crystal  space group  functional  isotropic shear modulus μ (Hill approximation) [GPa]  E_Hill [GPa]  ν_H  polycrystalline P-wave velocity [km/s]  speed of sound (shear waves, polycrystal) [km/s]  Debye characteristic temperature from elastic data [K]
IrAgS4  P2/m  PET-MAD-S 1.6 (machine-learned potential)  40.98  99.99  0.220  4.288  2.569  316.6